{"compound": "tetragonal TiNbB2", "space_group": "P4/mmm, no. 123", "system": "at the lattice parameters of TiNbC2", "method": "GGA-PBE", "mean distance to the closest neighbouring atom [Å]": 2.199, "mean bond length between the B site and its 6 nearest neighbours [Å]": 2.208}